First-principles data

## trigonal Ac$_{3}$Ge$_{2}$C$_{12}$ (space group P-3m1, trigonal), (0001) slab
r2SCAN+rVV10 results
vacuum work function: 3.6 eV

## tetragonal MoSi$_{2}$
r2SCAN results
net magnetization: 0.0 μ_B/atom

## monoclinic ordered ZrSe$_{1.5}$S$_{1.5}$ (space group P2$_{1}$/m, monoclinic)
r2SCAN results
net magnetization: 0.0 μ_B/atom

## monoclinic Sc$_{6}$As$_{5}$Te (space group C2/m, monoclinic)
r2SCAN results
elongation of the Wulff shape: 1
flatness of the minimum-surface-energy crystal shape: 1
proportion of the equilibrium particle surface occupied by the dominant facet type: 67 %
weighted surface energy γ̄ (Wulff shape): 0.66 J m-2
E$_{form}$ (5 nm NP): -1.441 eV per atom
Wulff shape sphericity Ψ: 0.81

## tetragonal Sc$_{2}$Os (space group I4/mmm, tetragonal), (001) slab
r2SCAN results
vacuum work function: 3.3 eV

## cubic MgVRuIr (space group F-43m, cubic), (331) slab
r2SCAN results
surface energy γ: 2.7 J m-2

## Mo3Al2C (space group P4132)
PBEsol results
shear modulus μ: 92 GPa
E: 244 GPa

## monoclinic Na$_{3}$SrBiO$_{5}$ (space group C2/m, monoclinic)
HSE06 results
calculated electronic band gap: 3.0 eV

## orthorhombic Pt$_{3}$BiSb$_{2}$ (space group Cmcm, orthorhombic), (130) slab
PBEsol results
surface energy γ: 0.8 J m-2

## rhombohedral YOsIr (space group R-3m, rhombohedral)
r2SCAN results
remark: the magnetic order is undecided
largest local moment: 0.08 μB
net magnetization: 0.02 T
spin polarization ratio at the Fermi energy (absolute value): 8 %
E(lowest non-FM order) − E(FM): 1 meV per magnetic atom

## cubic ZrTaRu$_{2}$ (space group Fm-3m, cubic), (110) slab
r2SCAN results
surface energy γ: 1.9 J m-2

## orthorhombic Zr$_{4}$Si$_{5}$Se (space group Cmcm, orthorhombic)
r2SCAN results
ρ$_{calc}$: 5.49 g/cm³
E$_{coh}$ per atom: 5.80 eV per atom
density of states at the Fermi level: 0.282 per eV per atom